First-principles data

diamond-cubic Ge (space group Fd-3m), Cu on Ge's site, at the measured lattice, charge -2, spin 1/2, about Cs symmetry, nucleus: Ge with 4 Ge at 2.44 to 2.46 Å, 6.0 Å from the atom with the most spin by PBEsol on HSE06 geometries (remark: probably depends on the cell's size; sensitive to the k-mesh; the isotropic part lacks core polarization) => a_iso(⁷³Ge) -4.80 MHz, anisotropic ⁷³Ge hyperfine coupling constant b (A∥ = a + 2b) -0.99 MHz